With G0W0@ωB97X-D3(BJ)//ωB97X-D3(BJ), we obtain for gaseous Ge(O)Me2 (name: dimethyloxogermanium) a binding energy of occupied level 1 counted down from the HOMO, degenerate levels counted once of 9.4 eV, a binding energy of occupied level 2 counted down from the HOMO, degenerate levels counted once of 10.2 eV, a binding energy of occupied level 3 counted down from the HOMO, degenerate levels counted once of 11.3 eV, a binding energy of occupied level 4 counted down from the HOMO, degenerate levels counted once of 12.2 eV, a binding energy of occupied level 5 counted down from the HOMO, degenerate levels counted once of 15.0 eV and a binding energy of occupied level 6 counted down from the HOMO, degenerate levels counted once of 15.3 eV.
With G0W0@ωB97X-D3(BJ)//ωB97X-D3(BJ), we obtain for gaseous ZnMe(SMe) (name: (methanethiolato)(methyl)zinc) a binding energy of occupied level 1 counted down from the HOMO, degenerate levels counted once of 8.8 eV.
With G0W0@ωB97X-D3(BJ)//ωB97X-D3(BJ), we obtain for gaseous SiCl(OH)2 (name: chlorodihydroxosilicon) (remark: not checked against measurements) a binding energy of occupied level 1 counted down from the HOMO, degenerate levels counted once of 8.9 eV, a binding energy of occupied level 2 counted down from the HOMO, degenerate levels counted once of 12.1 eV, a binding energy of occupied level 3 counted down from the HOMO, degenerate levels counted once of 12.1 eV, a binding energy of occupied level 4 counted down from the HOMO, degenerate levels counted once of 12.9 eV, a binding energy of occupied level 5 counted down from the HOMO, degenerate levels counted once of 13.2 eV and a binding energy of occupied level 6 counted down from the HOMO, degenerate levels counted once of 13.2 eV.
With G0W0@ωB97X-D3(BJ)//ωB97X-D3(BJ), we obtain for gaseous Ta(vinyl)F4 (name: tetrafluoro(vinyl)tantalum) (remark: not checked against measurements) a binding energy of occupied level 1 counted down from the HOMO, degenerate levels counted once of 11.3 eV, a binding energy of occupied level 2 counted down from the HOMO, degenerate levels counted once of 11.8 eV, a binding energy of occupied level 3 counted down from the HOMO, degenerate levels counted once of 14.5 eV, a binding energy of occupied level 4 counted down from the HOMO, degenerate levels counted once of 14.8 eV, a binding energy of occupied level 5 counted down from the HOMO, degenerate levels counted once of 15.2 eV and a binding energy of occupied level 6 counted down from the HOMO, degenerate levels counted once of 15.6 eV.
With G0W0@ωB97X-D3(BJ)//ωB97X-D3(BJ), we obtain for gaseous Al(CH2tBu)Cl2 (name: dichloro(neopentyl)aluminium) a binding energy of occupied level 1 counted down from the HOMO, degenerate levels counted once of 10.4 eV.
With G0W0@ωB97X-D3(BJ)//ωB97X-D3(BJ), we obtain for gaseous Zn(allyl) (name: (allyl)zinc) (remark: not checked against measurements) a binding energy of occupied level 1 counted down from the HOMO, degenerate levels counted once of 7.1 eV, a binding energy of occupied level 2 counted down from the HOMO, degenerate levels counted once of 8.6 eV, a binding energy of occupied level 3 counted down from the HOMO, degenerate levels counted once of 9.3 eV, a binding energy of occupied level 4 counted down from the HOMO, degenerate levels counted once of 11.4 eV, a binding energy of occupied level 5 counted down from the HOMO, degenerate levels counted once of 12.3 eV and a binding energy of occupied level 6 counted down from the HOMO, degenerate levels counted once of 12.5 eV.
With G0W0@ωB97X-D3(BJ)//ωB97X-D3(BJ), we obtain for gaseous IrH(PF3)4 (name: hydridotetrakis(trifluorophosphine)iridium) (remark: not checked against measurements) a binding energy of occupied level 1 counted down from the HOMO, degenerate levels counted once of 9.3 eV, a binding energy of occupied level 2 counted down from the HOMO, degenerate levels counted once of 11.4 eV, a binding energy of occupied level 3 counted down from the HOMO, degenerate levels counted once of 12.0 eV, a binding energy of occupied level 4 counted down from the HOMO, degenerate levels counted once of 14.1 eV, a binding energy of occupied level 5 counted down from the HOMO, degenerate levels counted once of 14.9 eV and a binding energy of occupied level 6 counted down from the HOMO, degenerate levels counted once of 16.0 eV.
Calculations on gaseous CoMe (name: methylcobalt) with G0W0@ωB97X-D3(BJ)//ωB97X-D3(BJ) (remark: not checked against measurements) yield a binding energy of occupied level 1 counted down from the HOMO, degenerate levels counted once of 7.1 eV, a binding energy of occupied level 2 counted down from the HOMO, degenerate levels counted once of 8.3 eV, a binding energy of occupied level 3 counted down from the HOMO, degenerate levels counted once of 8.3 eV, a binding energy of occupied level 4 counted down from the HOMO, degenerate levels counted once of 9.8 eV, a binding energy of occupied level 5 counted down from the HOMO, degenerate levels counted once of 9.8 eV and a binding energy of occupied level 6 counted down from the HOMO, degenerate levels counted once of 10.7 eV.
Calculations on gaseous [LiI]2 (name: lithium iodide dimer) with G0W0@ωB97X-D3(BJ)//ωB97X-D3(BJ) yield a binding energy of occupied level 1 counted down from the HOMO, degenerate levels counted once of 9.3 eV.
Calculations on gaseous CBr2 (name: dibromomethylene) with G0W0@ωB97X-D3(BJ)//ωB97X-D3(BJ) yield a binding energy of occupied level 1 counted down from the HOMO, degenerate levels counted once of 9.6 eV, a binding energy of occupied level 2 counted down from the HOMO, degenerate levels counted once of 10.9 eV, a binding energy of occupied level 3 counted down from the HOMO, degenerate levels counted once of 11.4 eV, a binding energy of occupied level 4 counted down from the HOMO, degenerate levels counted once of 13.1 eV, a binding energy of occupied level 5 counted down from the HOMO, degenerate levels counted once of 13.3 eV and a binding energy of occupied level 6 counted down from the HOMO, degenerate levels counted once of 14.6 eV.
Calculations on gaseous SiH3(SMe) (name: (methanethiolato)silane) with G0W0@ωB97X-D3(BJ)//ωB97X-D3(BJ) yield a binding energy of occupied level 1 counted down from the HOMO, degenerate levels counted once of 9.4 eV, a binding energy of occupied level 2 counted down from the HOMO, degenerate levels counted once of 11.2 eV, a binding energy of occupied level 3 counted down from the HOMO, degenerate levels counted once of 12.4 eV, a binding energy of occupied level 4 counted down from the HOMO, degenerate levels counted once of 12.9 eV, a binding energy of occupied level 5 counted down from the HOMO, degenerate levels counted once of 13.5 eV and a binding energy of occupied level 6 counted down from the HOMO, degenerate levels counted once of 15.3 eV.
With G0W0@ωB97X-D3(BJ)//ωB97X-D3(BJ), we obtain for gaseous InClI2 (name: chlorodiiodoindium) a binding energy of occupied level 1 counted down from the HOMO, degenerate levels counted once of 10.2 eV.
Calculations on gaseous SiMe3(nBu) (name: butyltrimethylsilane) with G0W0@ωB97X-D3(BJ)//ωB97X-D3(BJ) yield a binding energy of occupied level 1 counted down from the HOMO, degenerate levels counted once of 10.1 eV, a binding energy of occupied level 2 counted down from the HOMO, degenerate levels counted once of 10.8 eV, a binding energy of occupied level 3 counted down from the HOMO, degenerate levels counted once of 11.8 eV, a binding energy of occupied level 4 counted down from the HOMO, degenerate levels counted once of 12.0 eV, a binding energy of occupied level 5 counted down from the HOMO, degenerate levels counted once of 12.5 eV and a binding energy of occupied level 6 counted down from the HOMO, degenerate levels counted once of 12.6 eV.
With G0W0@ωB97X-D3(BJ)//ωB97X-D3(BJ), we obtain for gaseous YCl2(SMe) (name: dichloro(methanethiolato)yttrium) (remark: not checked against measurements) a binding energy of occupied level 1 counted down from the HOMO, degenerate levels counted once of 9.5 eV, a binding energy of occupied level 2 counted down from the HOMO, degenerate levels counted once of 9.9 eV, a binding energy of occupied level 3 counted down from the HOMO, degenerate levels counted once of 11.7 eV, a binding energy of occupied level 4 counted down from the HOMO, degenerate levels counted once of 11.9 eV, a binding energy of occupied level 5 counted down from the HOMO, degenerate levels counted once of 12.1 eV and a binding energy of occupied level 6 counted down from the HOMO, degenerate levels counted once of 12.6 eV.
Calculations on gaseous AlBr (name: aluminium monobromide) with G0W0@ωB97X-D3(BJ)//ωB97X-D3(BJ) yield a binding energy of occupied level 1 counted down from the HOMO, degenerate levels counted once of 9.2 eV.
With G0W0@ωB97X-D3(BJ)//ωB97X-D3(BJ), we obtain for gaseous Cr(C2H4)(CO)5 (name: pentacarbonyl(ethylene)chromium) (remark: not checked against measurements) a binding energy of occupied level 1 counted down from the HOMO, degenerate levels counted once of 7.7 eV, a binding energy of occupied level 2 counted down from the HOMO, degenerate levels counted once of 8.0 eV, a binding energy of occupied level 3 counted down from the HOMO, degenerate levels counted once of 11.1 eV, a binding energy of occupied level 4 counted down from the HOMO, degenerate levels counted once of 13.6 eV, a binding energy of occupied level 5 counted down from the HOMO, degenerate levels counted once of 13.8 eV and a binding energy of occupied level 6 counted down from the HOMO, degenerate levels counted once of 14.0 eV.
Calculations on gaseous La(OH)(OiPr)2 (name: hydroxodiisopropoxolanthanum) with G0W0@ωB97X-D3(BJ)//ωB97X-D3(BJ) (remark: not checked against measurements) yield a binding energy of occupied level 1 counted down from the HOMO, degenerate levels counted once of 9.3 eV, a binding energy of occupied level 2 counted down from the HOMO, degenerate levels counted once of 9.5 eV, a binding energy of occupied level 3 counted down from the HOMO, degenerate levels counted once of 10.5 eV, a binding energy of occupied level 4 counted down from the HOMO, degenerate levels counted once of 12.4 eV, a binding energy of occupied level 5 counted down from the HOMO, degenerate levels counted once of 12.7 eV and a binding energy of occupied level 6 counted down from the HOMO, degenerate levels counted once of 13.5 eV.
With G0W0@ωB97X-D3(BJ)//ωB97X-D3(BJ), we obtain for gaseous SnMe3(OSiMe3) (name: trimethyl(trimethylsiloxo)tin) a binding energy of occupied level 1 counted down from the HOMO, degenerate levels counted once of 9.7 eV.
Calculations on gaseous Ir(iPr-amd)(CO) (name: carbonyl(N,N'-diisopropylacetamidinato)iridium) with G0W0@ωB97X-D3(BJ)//ωB97X-D3(BJ) (remark: not checked against measurements) yield a binding energy of occupied level 1 counted down from the HOMO, degenerate levels counted once of 6.9 eV, a binding energy of occupied level 2 counted down from the HOMO, degenerate levels counted once of 7.0 eV, a binding energy of occupied level 3 counted down from the HOMO, degenerate levels counted once of 7.8 eV, a binding energy of occupied level 4 counted down from the HOMO, degenerate levels counted once of 8.9 eV, a binding energy of occupied level 5 counted down from the HOMO, degenerate levels counted once of 9.0 eV and a binding energy of occupied level 6 counted down from the HOMO, degenerate levels counted once of 10.6 eV.
With G0W0@ωB97X-D3(BJ)//ωB97X-D3(BJ), we obtain for gaseous AlH(OMe)2 (name: hydridodimethoxoaluminium) a binding energy of occupied level 1 counted down from the HOMO, degenerate levels counted once of 10.7 eV.
With G0W0@ωB97X-D3(BJ)//ωB97X-D3(BJ), we obtain for gaseous NiCl2(py) (name: dichloro(pyridine)nickel) (remark: not checked against measurements) a binding energy of occupied level 1 counted down from the HOMO, degenerate levels counted once of 10.0 eV, a binding energy of occupied level 2 counted down from the HOMO, degenerate levels counted once of 10.3 eV, a binding energy of occupied level 3 counted down from the HOMO, degenerate levels counted once of 10.4 eV, a binding energy of occupied level 4 counted down from the HOMO, degenerate levels counted once of 10.6 eV, a binding energy of occupied level 5 counted down from the HOMO, degenerate levels counted once of 10.7 eV and a binding energy of occupied level 6 counted down from the HOMO, degenerate levels counted once of 10.7 eV.
With G0W0@ωB97X-D3(BJ)//ωB97X-D3(BJ), we obtain for gaseous Hf(tBu)(OMe)3 (name: (tert-butyl)trimethoxohafnium) (remark: not checked against measurements) a binding energy of occupied level 1 counted down from the HOMO, degenerate levels counted once of 8.0 eV, a binding energy of occupied level 2 counted down from the HOMO, degenerate levels counted once of 10.2 eV, a binding energy of occupied level 3 counted down from the HOMO, degenerate levels counted once of 10.6 eV, a binding energy of occupied level 4 counted down from the HOMO, degenerate levels counted once of 11.0 eV, a binding energy of occupied level 5 counted down from the HOMO, degenerate levels counted once of 11.3 eV and a binding energy of occupied level 6 counted down from the HOMO, degenerate levels counted once of 12.7 eV.
Calculations on gaseous SnMe3(OPh) (name: trimethyl(phenoxo)tin) with G0W0@ωB97X-D3(BJ)//ωB97X-D3(BJ) yield a binding energy of occupied level 1 counted down from the HOMO, degenerate levels counted once of 7.9 eV.
Calculations on gaseous Fe(CO)3(PH3) (name: tricarbonyl(phosphine)iron) with G0W0@ωB97X-D3(BJ)//ωB97X-D3(BJ) (remark: not checked against measurements; a ground state's spin is unsure) yield a binding energy of occupied level 1 counted down from the HOMO, degenerate levels counted once of 7.1 eV, a binding energy of occupied level 2 counted down from the HOMO, degenerate levels counted once of 7.4 eV, a binding energy of occupied level 3 counted down from the HOMO, degenerate levels counted once of 7.8 eV, a binding energy of occupied level 4 counted down from the HOMO, degenerate levels counted once of 8.1 eV, a binding energy of occupied level 5 counted down from the HOMO, degenerate levels counted once of 8.6 eV and a binding energy of occupied level 6 counted down from the HOMO, degenerate levels counted once of 11.9 eV.